Computed values

formula, symmetry, theory, bulk modulus B [GPa]
La4B2N5, C2/m, r2SCAN meta-GGA, 138
alpha-niobium hemicarbide, Pnma, r2SCAN meta-GGA, 238
CaLaMnNbO6, Pc, r2SCAN meta-GGA, 150
La5Te7, C2/m, r²SCAN+rVV10, 48